First-principles data

| crystal | symmetry | system | functional | electron work function [eV] |
|---|---|---|---|---|
| IrTi2 | I4/mmm, #139 | (100)-oriented surface, 7.6 Å film | mBEEF | 3.83 |
| LaNiGe2 | Pnma | (110) surface, 9.0 Å film | r2SCAN | 3.73 |
| CoRuNb | P63/mmc, #194 | (11-20)-oriented surface, 8.4 Å film | HISS | 4.65 |
| MgRuGa2 | P21/c | (010) surface, 3.7 Å film | PBEsol | 3.92 |
| Rh3Ru | Pm-3m, #221 | (311)-oriented surface, 9.1 Å film | r²SCAN+SOC | 4.79 |
| Ti2NbPd8 | C2/m | (100) surface, 13.2 Å film | r2SCAN | 3.67 |
| In2PdZr | P4/mmm, #123 | (110)-oriented surface, 9.1 Å film | r²SCAN+D3(BJ) | 4.18 |
| SnNi2Y2 | Immm, #71 | (010)-oriented surface, 11.1 Å film | r2SCAN | 3.82 |
| AlV2C | R3m, #160 | (11-20)-oriented surface, 8.6 Å film | mBEEF | 3.88 |
| YbRu2Si2 | - | (100) film, about 8 Å thick | HSE06 | 4.39 |
| CaBa3 | P4/mmm, #123 | (110)-oriented surface, 16.9 Å film | r2SCAN | 2.44 |
| GaIr2YCa | Imm2, #44 | (010)-oriented surface, 8.6 Å film | LDA | 3.34 |